Computed values

When Y on Hf's site in monoclinic HfO2 (P21/c) (charge -1) is calculated with HSE06, the distance between Y and its 5th closest O neighbour is 2.28 Å, the k_stretch(Y–O) for the 5th nearest O is 3.1 eV/Å², the distance between Y and its 6th closest O neighbour is 2.31 Å, the k_stretch(Y–O) for the 6th nearest O is 1.8 eV/Å², the distance between Y and its 7th closest O neighbour is 2.33 Å and the k_stretch(Y–O) for the 7th nearest O is 1.9 eV/Å².
When Y on Ge's site in rutile GeO2 (P42/mnm) (charge -1) is calculated with PBEsol, the Y–O distance to the 2 nearest O neighbors is 2.11 Å and the d(Y–O) for the 3rd–6th nearest O atoms is 2.13 Å.